Relaxed structures from a DFT study of these cases:
- tricarbonyl(trimethylenemethane)ruthenium adsorbed on a full inhibitor layer of aniline (bound by aniline → aniline*; 0.9 per nm²) on amorphous Al2O3 with 7.2 F per nm²
- the reaction Ru(tmm)(CO)3 → Ru(tmm)(CO)2* + CO (Ru(tmm)(CO)3 = tricarbonyl(trimethylenemethane)ruthenium) at a full inhibitor layer of aniline (bound by aniline → aniline*; 0.9 per nm²) on amorphous Al2O3 with 7.2 F per nm²

They can include metastable forms and reference structures, such as a clean host or a free molecule. Learned potentials proposed many of the starting structures, and made any amorphous part.

A slab (Al36C13F8H19NO56Ru), relaxed in r2SCAN+rVV10 with the first 52 atoms held:
134
Lattice="10.3634 0 0 -0.0736 10.699 0 0 0 30" pbc="T T F"
H 0.559 4.656 6
H 9.607 0.713 6.199
H 5.632 10.403 6.731
O 0.467 5.129 6.829
O 9.748 10.666 6.761
H 9.216 6.821 7.071
O 5.081 10.394 7.52
H 5.85 3.325 7.611
H 1.074 0.032 7.696
O 8.667 6.339 7.703
O 9.895 2.857 7.856
O 7.309 9.059 7.923
O 7.394 1.112 8.008
O 5.21 2.731 8.013
O 2.407 3.369 8.13
Al 9.449 4.684 8.081
Al 1.776 5.05 8.104
O 2.843 6.349 8.106
Al 8.641 10.293 8.097
O 1.708 0.529 8.281
Al 1.059 2.227 8.485
Al 5.694 1.061 8.626
O 7.882 4.029 8.639
O 9.609 8.793 8.656
Al 8.473 2.212 8.85
Al 5.698 9.097 8.78
Al 8.071 7.672 8.858
O 3.776 9.044 9.201
Al 3.864 3.176 9.336
O 0.419 4.942 9.326
O 9.387 0.712 9.424
Al 3.141 7.388 9.432
O 4.031 1.361 9.509
O 6.329 7.542 9.528
Al 2.936 10.63 9.5
O 5.972 10.427 9.972
Al 6.879 4.149 10.114
O 0.801 2.328 10.245
O 5.134 4.168 10.174
Al 10.305 8.272 10.16
O 1.593 7.613 10.329
O 9.011 7.104 10.36
O 7.605 2.534 10.503
O 2.728 4.054 10.619
Al 0.226 0.58 10.739
O 4.096 6.629 10.674
Al 0.954 4.024 10.781
O 1.936 10.629 10.955
O 7.274 5.504 11.122
Al 5.875 6.843 11.183
O 9.971 9.604 11.252
Al 4.009 4.947 11.604
Al 8.876 5.942 11.702
Al 5.904 10.092 11.68
O 10.069 4.604 11.887
Al 8.15 1.841 12.039
Al 1.993 7.247 12.046
O 6.353 8.374 12.204
O 9.822 1.257 12.258
O 7.025 0.563 12.473
O 2.477 5.629 12.519
O 5.215 5.725 12.636
O 0.317 7.458 12.666
Al 2.6 10.438 12.678
O 4.469 10.545 12.654
Al 10.085 9.154 12.908
O 2.772 8.542 12.988
O 8.059 3.235 13.104
O 2.306 1.442 13.275
O 5.229 2.474 13.299
O 8.623 5.941 13.506
O 0.901 10.193 13.61
Al 9.549 4.301 13.707
Al 0.469 1.212 13.811
Al 5.734 0.697 13.919
Al 7.061 8.451 13.934
Al 3.612 2.322 14.031
F 0.416 3.006 13.966
O 8.846 8.553 13.97
Al 6.649 3.161 14.182
Al 2.265 5.222 14.262
Al 9.965 6.963 14.349
Al 5.139 5.948 14.374
O 0.558 5.444 14.471
O 3.217 3.868 14.566
O 6.607 9.975 14.649
Al 2.772 8.13 14.726
O 3.471 6.514 14.823
O 6.479 7.059 14.832
F 4.272 1.014 15.041
O 6.175 4.637 14.95
O 9.468 1.216 15.125
O 6.813 1.681 15.104
F 1.07 7.889 15.169
O 8.728 4.136 15.358
Al 7.638 5.64 15.399
Al 7.891 0.351 15.535
F 3.469 9.243 15.709
F 9.007 6.761 15.86
O 1.724 0.85 16.003
Al 9.388 2.722 16.191
F 0.497 3.105 16.877
F 8.116 10.214 16.937
C 1.641 0.407 17.062
F 8.272 2.405 17.41
N 7.191 5.517 17.382
H 5.764 3.284 17.587
C 5.167 4.179 17.731
H 7.656 4.665 17.701
C 5.776 5.429 17.695
H 5.519 7.565 17.81
H 3.306 3.132 17.896
C 3.793 4.1 17.905
H 7.62 6.298 17.875
C 5.038 6.593 17.855
C 3.035 5.257 18.064
C 3.664 6.496 18.053
H 1.96 5.187 18.182
H 3.087 7.403 18.178
O 0.314 7.68 18.224
C 0.801 8.698 18.425
Ru 1.513 10.428 18.828
H 9.57 1.315 18.881
O 4.507 9.798 18.919
C 3.386 10.02 18.873
H 1.32 2.521 19.237
C 9.961 0.525 19.508
H 9.187 10.437 19.76
C 1.663 1.711 19.87
C 0.694 0.791 20.382
H 2.573 1.882 20.432
C 1.164 10.345 21.045
H 0.491 9.556 21.358
H 2.068 10.46 21.63

A slab (Al36C13F8H19NO56Ru), relaxed in r2SCAN+rVV10 with the first 52 atoms held:
134
Lattice="10.3634 0 0 -0.0736 10.699 0 0 0 30" pbc="T T F"
H 0.559 4.656 6
H 9.607 0.713 6.199
H 5.632 10.403 6.731
O 0.467 5.129 6.829
O 9.748 10.666 6.761
H 9.216 6.821 7.071
O 5.081 10.394 7.52
H 5.85 3.325 7.611
H 1.074 0.032 7.696
O 8.667 6.339 7.703
O 9.895 2.857 7.856
O 7.309 9.059 7.923
O 7.394 1.112 8.008
O 5.21 2.731 8.013
O 2.407 3.369 8.13
Al 9.449 4.684 8.081
Al 1.776 5.05 8.104
O 2.843 6.349 8.106
Al 8.641 10.293 8.097
O 1.708 0.529 8.281
Al 1.059 2.227 8.485
Al 5.694 1.061 8.626
O 7.882 4.029 8.639
O 9.609 8.793 8.656
Al 8.473 2.212 8.85
Al 5.698 9.097 8.78
Al 8.071 7.672 8.858
O 3.776 9.044 9.201
Al 3.864 3.176 9.336
O 0.419 4.942 9.326
O 9.387 0.712 9.424
Al 3.141 7.388 9.432
O 4.031 1.361 9.509
O 6.329 7.542 9.528
Al 2.936 10.63 9.5
O 5.972 10.427 9.972
Al 6.879 4.149 10.114
O 0.801 2.328 10.245
O 5.134 4.168 10.174
Al 10.305 8.272 10.16
O 1.593 7.613 10.329
O 9.011 7.104 10.36
O 7.605 2.534 10.503
O 2.728 4.054 10.619
Al 0.226 0.58 10.739
O 4.096 6.629 10.674
Al 0.954 4.024 10.781
O 1.936 10.629 10.955
O 7.274 5.504 11.122
Al 5.875 6.843 11.183
O 9.971 9.604 11.252
Al 4.009 4.947 11.604
Al 8.876 5.941 11.703
Al 5.905 10.091 11.679
O 10.069 4.605 11.888
Al 8.152 1.841 12.037
Al 1.993 7.247 12.045
O 6.354 8.373 12.203
O 9.824 1.257 12.255
O 7.027 0.564 12.469
O 2.475 5.629 12.518
O 5.215 5.726 12.635
O 0.317 7.456 12.667
Al 2.602 10.436 12.678
O 4.47 10.546 12.652
Al 10.086 9.153 12.908
O 2.771 8.542 12.987
O 8.063 3.234 13.104
O 2.309 1.44 13.279
O 5.232 2.475 13.298
O 8.622 5.935 13.513
O 0.904 10.191 13.61
Al 9.549 4.296 13.713
Al 0.473 1.212 13.804
Al 5.734 0.699 13.916
Al 7.06 8.451 13.934
Al 3.616 2.324 14.031
F 0.421 3.007 13.959
O 8.847 8.549 13.968
Al 6.653 3.16 14.183
Al 2.264 5.223 14.261
Al 9.966 6.961 14.348
Al 5.137 5.949 14.374
O 0.557 5.441 14.474
O 3.223 3.873 14.56
O 6.605 9.978 14.639
Al 2.767 8.135 14.727
O 3.468 6.519 14.82
O 6.48 7.059 14.833
O 6.176 4.638 14.946
F 4.277 1.019 15.042
O 9.483 1.21 15.112
O 6.819 1.679 15.099
F 1.066 7.885 15.174
O 8.72 4.123 15.37
Al 7.639 5.639 15.396
Al 7.903 0.352 15.519
F 3.464 9.254 15.703
F 9.016 6.757 15.868
O 1.746 0.88 16.054
Al 9.403 2.707 16.192
F 0.505 3.147 16.852
F 8.155 10.115 16.855
C 1.717 0.555 17.157
F 8.309 2.258 17.387
N 7.176 5.551 17.379
H 5.793 3.28 17.575
H 10.165 8.863 17.618
C 5.177 4.165 17.707
H 7.667 4.731 17.738
C 5.759 5.428 17.675
H 3.333 3.084 17.843
C 4.995 6.576 17.817
H 5.457 7.556 17.771
C 3.803 4.06 17.859
H 7.565 6.364 17.852
C 3.019 5.201 18.006
C 3.621 6.452 17.996
H 1.945 5.098 18.111
H 3.026 7.352 18.102
C 0.435 8.752 18.49
H 9.253 0.175 18.622
H 0.973 7.816 18.588
O 4.555 9.637 18.794
C 3.459 9.964 18.82
Ru 1.653 10.592 18.933
C 9.907 0.034 19.471
C 0.074 9.457 19.683
C 2.126 1.522 19.853
H 9.736 0.671 20.331
O 2.29 2.493 20.434
C 1.041 9.403 20.736
H 1.617 8.495 20.868
H 0.876 9.998 21.625

A slab (Al36C13F8H19NO56Ru), relaxed in r2SCAN+rVV10 with the first 52 atoms held:
134
Lattice="10.3634 0 0 -0.0736 10.699 0 0 0 30" pbc="T T F"
H 0.559 4.656 6
H 9.607 0.713 6.199
H 5.632 10.403 6.731
O 0.467 5.129 6.829
O 9.748 10.666 6.761
H 9.216 6.821 7.071
O 5.081 10.394 7.52
H 5.85 3.325 7.611
H 1.074 0.032 7.696
O 8.667 6.339 7.703
O 9.895 2.857 7.856
O 7.309 9.059 7.923
O 7.394 1.112 8.008
O 5.21 2.731 8.013
O 2.407 3.369 8.13
Al 9.449 4.684 8.081
Al 1.776 5.05 8.104
O 2.843 6.349 8.106
Al 8.641 10.293 8.097
O 1.708 0.529 8.281
Al 1.059 2.227 8.485
Al 5.694 1.061 8.626
O 7.882 4.029 8.639
O 9.609 8.793 8.656
Al 8.473 2.212 8.85
Al 5.698 9.097 8.78
Al 8.071 7.672 8.858
O 3.776 9.044 9.201
Al 3.864 3.176 9.336
O 0.419 4.942 9.326
O 9.387 0.712 9.424
Al 3.141 7.388 9.432
O 4.031 1.361 9.509
O 6.329 7.542 9.528
Al 2.936 10.63 9.5
O 5.972 10.427 9.972
Al 6.879 4.149 10.114
O 0.801 2.328 10.245
O 5.134 4.168 10.174
Al 10.305 8.272 10.16
O 1.593 7.613 10.329
O 9.011 7.104 10.36
O 7.605 2.534 10.503
O 2.728 4.054 10.619
Al 0.226 0.58 10.739
O 4.096 6.629 10.674
Al 0.954 4.024 10.781
O 1.936 10.629 10.955
O 7.274 5.504 11.122
Al 5.875 6.843 11.183
O 9.971 9.604 11.252
Al 4.009 4.947 11.604
Al 8.876 5.944 11.704
Al 5.9 10.095 11.683
O 10.067 4.608 11.881
Al 8.141 1.842 12.037
Al 1.99 7.241 12.042
O 9.813 1.256 12.24
O 6.35 8.372 12.2
O 7.024 0.563 12.477
O 2.479 5.627 12.52
O 5.217 5.714 12.64
O 0.313 7.449 12.662
Al 2.601 10.428 12.692
O 4.467 10.547 12.666
Al 10.084 9.145 12.905
O 2.766 8.536 12.975
O 8.063 3.232 13.11
O 2.31 1.427 13.342
O 5.239 2.464 13.32
O 8.629 5.93 13.515
O 0.897 10.192 13.601
Al 9.556 4.298 13.705
Al 0.456 1.211 13.77
Al 5.731 0.69 13.938
F 0.423 3.007 13.9
Al 7.06 8.437 13.928
O 8.846 8.548 13.968
Al 3.625 2.331 14.062
Al 6.663 3.146 14.198
Al 2.277 5.231 14.265
Al 5.147 5.928 14.383
Al 9.973 6.957 14.351
O 0.569 5.439 14.472
O 3.252 3.892 14.57
O 6.609 9.963 14.641
Al 2.778 8.139 14.719
O 3.483 6.526 14.825
O 6.495 7.038 14.816
O 6.187 4.618 14.975
F 4.281 1.04 15.082
O 9.502 1.191 15.09
O 6.841 1.665 15.114
F 1.078 7.881 15.165
O 8.764 4.114 15.377
Al 7.657 5.626 15.409
Al 7.924 0.328 15.5
F 3.472 9.33 15.601
F 9.025 6.757 15.867
Al 9.482 2.691 16.169
F 0.693 2.952 16.652
F 8.132 10.167 16.892
O 1.012 10.463 16.955
F 8.451 2.351 17.448
N 7.163 5.524 17.367
H 5.056 3.888 17.56
H 7.321 4.549 17.629
C 4.803 4.931 17.717
C 5.796 5.902 17.672
C 5.488 7.248 17.841
H 6.266 8.001 17.767
C 3.484 5.309 17.946
H 7.814 6.083 17.918
H 2.708 4.552 17.963
C 0.699 10.158 18.011
C 3.168 6.651 18.132
C 4.169 7.615 18.079
H 3.927 8.663 18.203
H 2.141 6.946 18.315
H 8.557 0.801 19.043
O 9.283 7.009 19.069
C 9.794 8.003 19.346
C 8.647 0.069 19.834
Ru 0.178 9.686 19.799
H 0.274 1.833 19.866
H 7.732 10.101 19.971
C 1.889 9.124 20.45
C 0.327 1.068 20.631
C 9.505 0.328 20.944
O 2.89 8.818 20.914
H 1.074 1.208 21.403
C 9.629 9.921 21.831
H 8.797 9.253 22.02
H -0.009 10.014 22.63

A slab (Al36C6F8H13NO53), relaxed in r2SCAN+rVV10 with the first 52 atoms held:
117
Lattice="10.3634 0 0 -0.0736 10.699 0 0 0 25" pbc="T T F"
H 0.559 4.656 6
H 9.607 0.713 6.199
H 5.632 10.403 6.731
O 0.467 5.129 6.829
O 9.748 10.666 6.761
H 9.216 6.821 7.071
O 5.081 10.394 7.52
H 5.85 3.325 7.611
H 1.074 0.032 7.696
O 8.667 6.339 7.703
O 9.895 2.857 7.856
O 7.309 9.059 7.923
O 7.394 1.112 8.008
O 5.21 2.731 8.013
O 2.407 3.369 8.13
Al 9.449 4.684 8.081
Al 1.776 5.05 8.104
O 2.843 6.349 8.106
Al 8.641 10.293 8.097
O 1.708 0.529 8.281
Al 1.059 2.227 8.485
Al 5.694 1.061 8.626
O 7.882 4.029 8.639
O 9.609 8.793 8.656
Al 8.473 2.212 8.85
Al 5.698 9.097 8.78
Al 8.071 7.672 8.858
O 3.776 9.044 9.201
Al 3.864 3.176 9.336
O 0.419 4.942 9.326
O 9.387 0.712 9.424
Al 3.141 7.388 9.432
O 4.031 1.361 9.509
O 6.329 7.542 9.528
Al 2.936 10.63 9.5
O 5.972 10.427 9.972
Al 6.879 4.149 10.114
O 0.801 2.328 10.245
O 5.134 4.168 10.174
Al 10.305 8.272 10.16
O 1.593 7.613 10.329
O 9.011 7.104 10.36
O 7.605 2.534 10.503
O 2.728 4.054 10.619
Al 0.226 0.58 10.739
O 4.096 6.629 10.674
Al 0.954 4.024 10.781
O 1.936 10.629 10.955
O 7.274 5.504 11.122
Al 5.875 6.843 11.183
O 9.971 9.604 11.252
Al 4.009 4.947 11.604
Al 8.876 5.945 11.703
Al 5.901 10.092 11.683
O 10.067 4.611 11.879
Al 8.141 1.838 12.036
Al 1.989 7.243 12.043
O 9.812 1.252 12.24
O 6.351 8.371 12.202
O 7.028 0.555 12.477
O 2.478 5.63 12.519
O 5.217 5.717 12.639
O 0.31 7.449 12.659
Al 2.601 10.427 12.691
O 4.469 10.543 12.667
Al 10.082 9.145 12.906
O 2.766 8.536 12.981
O 8.066 3.23 13.104
O 2.313 1.422 13.344
O 5.247 2.458 13.312
O 8.627 5.929 13.514
O 0.894 10.192 13.605
Al 9.559 4.296 13.7
Al 0.454 1.212 13.771
Al 5.741 0.686 13.938
F 0.427 3.006 13.881
Al 7.06 8.437 13.931
O 8.846 8.543 13.969
Al 3.633 2.327 14.052
Al 6.668 3.144 14.194
Al 2.277 5.228 14.262
Al 9.972 6.955 14.348
Al 5.145 5.926 14.382
O 3.262 3.893 14.548
O 0.569 5.439 14.469
O 6.615 9.962 14.649
Al 2.771 8.135 14.726
O 3.482 6.524 14.832
O 6.492 7.036 14.819
O 6.189 4.617 14.965
F 4.286 1.039 15.079
O 9.512 1.187 15.106
O 6.848 1.666 15.111
F 1.069 7.88 15.161
O 8.766 4.113 15.365
Al 7.659 5.621 15.395
Al 7.925 0.332 15.525
F 3.42 9.331 15.635
F 9.023 6.752 15.867
Al 9.479 2.696 16.18
F 0.702 2.965 16.617
F 8.12 10.193 16.926
F 8.428 2.409 17.45
N 7.174 5.489 17.363
H 5.112 3.8 17.53
H 7.363 4.516 17.615
C 4.831 4.833 17.707
C 5.797 5.831 17.678
H 6.218 7.939 17.815
H 2.747 4.399 17.946
C 3.505 5.175 17.944
H 7.807 6.064 17.914
C 5.459 7.164 17.874
C 4.134 7.494 18.124
C 3.158 6.504 18.159
H 2.125 6.77 18.348
H 3.867 8.532 18.276

A slab (Al36C6F8H13NO53), relaxed in r2SCAN+rVV10 with the first 52 atoms held:
117
Lattice="10.3634 0 0 -0.0736 10.699 0 0 0 25" pbc="T T F"
H 0.559 4.656 6
H 9.607 0.713 6.199
H 5.632 10.403 6.731
O 0.467 5.129 6.829
O 9.748 10.666 6.761
H 9.216 6.821 7.071
O 5.081 10.394 7.52
H 5.85 3.325 7.611
H 1.074 0.032 7.696
O 8.667 6.339 7.703
O 9.895 2.857 7.856
O 7.309 9.059 7.923
O 7.394 1.112 8.008
O 5.21 2.731 8.013
O 2.407 3.369 8.13
Al 9.449 4.684 8.081
Al 1.776 5.05 8.104
O 2.843 6.349 8.106
Al 8.641 10.293 8.097
O 1.708 0.529 8.281
Al 1.059 2.227 8.485
Al 5.694 1.061 8.626
O 7.882 4.029 8.639
O 9.609 8.793 8.656
Al 8.473 2.212 8.85
Al 5.698 9.097 8.78
Al 8.071 7.672 8.858
O 3.776 9.044 9.201
Al 3.864 3.176 9.336
O 0.419 4.942 9.326
O 9.387 0.712 9.424
Al 3.141 7.388 9.432
O 4.031 1.361 9.509
O 6.329 7.542 9.528
Al 2.936 10.63 9.5
O 5.972 10.427 9.972
Al 6.879 4.149 10.114
O 0.801 2.328 10.245
O 5.134 4.168 10.174
Al 10.305 8.272 10.16
O 1.593 7.613 10.329
O 9.011 7.104 10.36
O 7.605 2.534 10.503
O 2.728 4.054 10.619
Al 0.226 0.58 10.739
O 4.096 6.629 10.674
Al 0.954 4.024 10.781
O 1.936 10.629 10.955
O 7.274 5.504 11.122
Al 5.875 6.843 11.183
O 9.971 9.604 11.252
Al 4.009 4.947 11.604
Al 8.876 5.944 11.703
Al 5.901 10.093 11.683
O 10.067 4.61 11.88
Al 8.141 1.839 12.036
Al 1.989 7.243 12.042
O 9.813 1.253 12.241
O 6.35 8.372 12.202
O 7.028 0.556 12.477
O 2.479 5.63 12.519
O 5.216 5.715 12.639
O 0.312 7.448 12.66
Al 2.602 10.427 12.693
O 4.469 10.545 12.668
Al 10.082 9.145 12.905
O 2.766 8.536 12.978
O 8.068 3.229 13.107
O 2.314 1.423 13.345
O 5.251 2.457 13.319
O 8.628 5.927 13.515
O 0.896 10.191 13.604
Al 9.558 4.294 13.703
Al 0.455 1.211 13.772
Al 5.744 0.688 13.941
F 0.427 3.006 13.888
Al 7.06 8.439 13.931
O 8.847 8.541 13.967
Al 3.636 2.327 14.054
Al 6.674 3.144 14.201
Al 2.277 5.229 14.261
Al 9.973 6.955 14.348
Al 5.144 5.924 14.381
O 3.266 3.895 14.548
O 0.57 5.437 14.469
Al 2.771 8.137 14.722
O 6.616 9.963 14.651
O 3.481 6.526 14.828
O 6.491 7.037 14.816
O 6.189 4.617 14.968
F 4.288 1.04 15.082
O 9.517 1.185 15.109
O 6.852 1.664 15.116
F 1.07 7.878 15.161
O 8.763 4.113 15.37
Al 7.658 5.626 15.392
Al 7.928 0.33 15.529
F 3.414 9.34 15.626
F 9.026 6.751 15.866
Al 9.481 2.694 16.181
F 0.701 2.974 16.626
F 8.128 10.167 16.917
F 8.432 2.381 17.446
N 7.164 5.534 17.362
H 5.157 3.782 17.536
H 7.385 4.576 17.645
C 4.843 4.806 17.704
C 5.776 5.835 17.672
H 6.126 7.956 17.802
H 2.772 4.306 17.944
C 3.505 5.105 17.937
H 7.778 6.148 17.892
C 5.393 7.157 17.861
C 3.113 6.423 18.146
C 4.057 7.445 18.109
H 2.072 6.654 18.335
H 3.756 8.474 18.256

A slab (Al36C13F8H19NO56Ru), relaxed in r2SCAN+rVV10 with the first 52 atoms held:
134
Lattice="10.3634 0 0 -0.0736 10.699 0 0 0 30" pbc="T T F"
H 0.559 4.656 6
H 9.607 0.713 6.199
H 5.632 10.403 6.731
O 0.467 5.129 6.829
O 9.748 10.666 6.761
H 9.216 6.821 7.071
O 5.081 10.394 7.52
H 5.85 3.325 7.611
H 1.074 0.032 7.696
O 8.667 6.339 7.703
O 9.895 2.857 7.856
O 7.309 9.059 7.923
O 7.394 1.112 8.008
O 5.21 2.731 8.013
O 2.407 3.369 8.13
Al 9.449 4.684 8.081
Al 1.776 5.05 8.104
O 2.843 6.349 8.106
Al 8.641 10.293 8.097
O 1.708 0.529 8.281
Al 1.059 2.227 8.485
Al 5.694 1.061 8.626
O 7.882 4.029 8.639
O 9.609 8.793 8.656
Al 8.473 2.212 8.85
Al 5.698 9.097 8.78
Al 8.071 7.672 8.858
O 3.776 9.044 9.201
Al 3.864 3.176 9.336
O 0.419 4.942 9.326
O 9.387 0.712 9.424
Al 3.141 7.388 9.432
O 4.031 1.361 9.509
O 6.329 7.542 9.528
Al 2.936 10.63 9.5
O 5.972 10.427 9.972
Al 6.879 4.149 10.114
O 0.801 2.328 10.245
O 5.134 4.168 10.174
Al 10.305 8.272 10.16
O 1.593 7.613 10.329
O 9.011 7.104 10.36
O 7.605 2.534 10.503
O 2.728 4.054 10.619
Al 0.226 0.58 10.739
O 4.096 6.629 10.674
Al 0.954 4.024 10.781
O 1.936 10.629 10.955
O 7.274 5.504 11.122
Al 5.875 6.843 11.183
O 9.971 9.604 11.252
Al 4.009 4.947 11.604
Al 8.877 5.944 11.703
Al 5.901 10.094 11.683
O 10.065 4.604 11.881
Al 8.139 1.844 12.039
Al 1.989 7.241 12.041
O 9.813 1.259 12.236
O 6.35 8.373 12.199
O 7.026 0.56 12.478
O 2.476 5.628 12.519
O 5.216 5.712 12.643
O 0.309 7.446 12.658
Al 2.603 10.425 12.693
O 4.469 10.548 12.666
Al 10.083 9.141 12.904
O 2.764 8.536 12.973
O 8.064 3.232 13.117
O 2.31 1.428 13.341
O 5.243 2.466 13.316
O 8.629 5.93 13.512
O 0.897 10.19 13.598
Al 9.549 4.305 13.707
Al 0.457 1.207 13.759
Al 5.735 0.69 13.936
F 0.406 3.001 13.913
Al 7.059 8.435 13.927
O 8.845 8.547 13.968
Al 3.628 2.334 14.057
Al 6.661 3.149 14.203
Al 2.275 5.236 14.266
Al 9.97 6.953 14.348
Al 5.142 5.925 14.388
O 0.565 5.434 14.47
O 3.257 3.898 14.556
O 6.608 9.959 14.647
Al 2.767 8.142 14.721
O 3.479 6.534 14.823
O 6.492 7.037 14.814
O 6.186 4.618 14.987
F 4.287 1.048 15.08
O 9.509 1.164 15.085
O 6.848 1.661 15.106
F 1.065 7.88 15.154
O 8.757 4.115 15.393
Al 7.643 5.631 15.437
Al 7.921 0.32 15.509
F 3.404 9.377 15.585
F 9.027 6.754 15.865
Al 9.492 2.678 16.129
F 0.699 2.908 16.623
F 8.132 10.175 16.913
F 8.392 2.238 17.354
N 7.127 5.663 17.385
H 5.083 3.946 17.559
C 4.784 4.979 17.701
C 5.735 5.991 17.658
H 7.348 4.75 17.794
C 5.374 7.322 17.829
H 6.125 8.104 17.769
C 3.452 5.304 17.934
H 7.727 6.327 17.875
H 2.705 4.519 17.967
C 3.082 6.631 18.123
C 4.042 7.636 18.069
H 3.758 8.671 18.205
H 2.046 6.878 18.32
C 9.94 8.422 18.44
H 0.149 0.637 18.698
O 8.953 7.988 18.771
O 0.152 5.294 19.042
C 9.866 4.344 19.164
H 8.205 0.06 19.438
C 0.208 1.328 19.533
Ru 8.868 2.793 19.507
H 1.175 1.774 19.724
C 7.298 3.656 20.079
C 8.331 0.748 20.268
C 9.635 1.213 20.599
O 6.387 4.17 20.566
H 7.566 0.74 21.033
C 9.622 2.372 21.47
H 0.203 2.852 21.7
H 8.878 2.416 22.256

A slab (Al36C12F8H19NO55Ru), relaxed in r2SCAN+rVV10 with the first 52 atoms held:
132
Lattice="10.3634 0 0 -0.0736 10.699 0 0 0 30" pbc="T T F"
H 0.559 4.656 6
H 9.607 0.713 6.199
H 5.632 10.403 6.731
O 0.467 5.129 6.829
O 9.748 10.666 6.761
H 9.216 6.821 7.071
O 5.081 10.394 7.52
H 5.85 3.325 7.611
H 1.074 0.032 7.696
O 8.667 6.339 7.703
O 9.895 2.857 7.856
O 7.309 9.059 7.923
O 7.394 1.112 8.008
O 5.21 2.731 8.013
O 2.407 3.369 8.13
Al 9.449 4.684 8.081
Al 1.776 5.05 8.104
O 2.843 6.349 8.106
Al 8.641 10.293 8.097
O 1.708 0.529 8.281
Al 1.059 2.227 8.485
Al 5.694 1.061 8.626
O 7.882 4.029 8.639
O 9.609 8.793 8.656
Al 8.473 2.212 8.85
Al 5.698 9.097 8.78
Al 8.071 7.672 8.858
O 3.776 9.044 9.201
Al 3.864 3.176 9.336
O 0.419 4.942 9.326
O 9.387 0.712 9.424
Al 3.141 7.388 9.432
O 4.031 1.361 9.509
O 6.329 7.542 9.528
Al 2.936 10.63 9.5
O 5.972 10.427 9.972
Al 6.879 4.149 10.114
O 0.801 2.328 10.245
O 5.134 4.168 10.174
Al 10.305 8.272 10.16
O 1.593 7.613 10.329
O 9.011 7.104 10.36
O 7.605 2.534 10.503
O 2.728 4.054 10.619
Al 0.226 0.58 10.739
O 4.096 6.629 10.674
Al 0.954 4.024 10.781
O 1.936 10.629 10.955
O 7.274 5.504 11.122
Al 5.875 6.843 11.183
O 9.971 9.604 11.252
Al 4.009 4.947 11.604
Al 8.877 5.944 11.703
Al 5.901 10.096 11.683
O 10.065 4.605 11.881
Al 8.14 1.844 12.039
Al 1.989 7.241 12.041
O 9.813 1.259 12.236
O 6.349 8.374 12.198
O 7.027 0.559 12.479
O 2.476 5.628 12.519
O 5.216 5.71 12.642
O 0.31 7.445 12.659
Al 2.605 10.425 12.692
O 4.47 10.549 12.669
Al 10.084 9.141 12.904
O 2.767 8.535 12.972
O 8.066 3.231 13.119
O 2.313 1.428 13.343
O 5.25 2.463 13.326
O 8.628 5.928 13.514
O 0.899 10.189 13.597
Al 9.55 4.303 13.707
Al 0.46 1.207 13.759
Al 5.741 0.69 13.941
F 0.408 3.002 13.908
Al 7.059 8.436 13.925
O 8.845 8.546 13.965
Al 3.633 2.332 14.059
Al 6.669 3.147 14.213
Al 2.275 5.234 14.264
Al 9.971 6.954 14.35
Al 5.142 5.923 14.387
O 0.565 5.433 14.47
O 3.262 3.899 14.554
O 6.61 9.958 14.649
Al 2.768 8.141 14.718
O 3.479 6.533 14.823
O 6.489 7.038 14.809
O 6.187 4.618 14.99
F 4.29 1.047 15.085
O 9.515 1.163 15.086
O 6.856 1.659 15.117
F 1.067 7.879 15.154
O 8.755 4.111 15.395
Al 7.644 5.636 15.43
Al 7.927 0.314 15.517
F 3.398 9.375 15.589
F 9.027 6.755 15.862
Al 9.502 2.677 16.129
F 0.716 2.916 16.6
F 8.138 10.158 16.912
F 8.439 2.218 17.378
N 7.12 5.701 17.379
H 5.08 3.977 17.538
C 4.779 5.008 17.689
C 5.728 6.024 17.654
H 7.353 4.799 17.808
H 7.723 6.379 17.843
C 5.362 7.351 17.836
H 6.109 8.138 17.78
H 2.702 4.539 17.95
C 3.447 5.328 17.927
C 3.071 6.652 18.129
C 4.03 7.659 18.083
H 3.744 8.693 18.228
H 2.034 6.892 18.328
H 0.412 0.912 18.774
O 10.211 5.574 18.856
C 9.705 4.551 19.051
Ru 8.906 2.913 19.492
H 8.566 0.118 19.584
C 0.402 1.653 19.566
H 1.314 2.217 19.711
C 7.244 3.602 20.044
C 8.619 0.864 20.37
O 6.279 4.018 20.521
C 9.862 1.493 20.654
H 7.866 0.814 21.146
C 9.728 2.689 21.461
H 0.251 3.284 21.647
H 8.993 2.694 22.257
